Computed values

SnPd5As (P4/mmm, #123) was studied in r²SCAN, where its Re(ε) at 633 nm equals -8.5 and its ε″(633 nm) equals 26.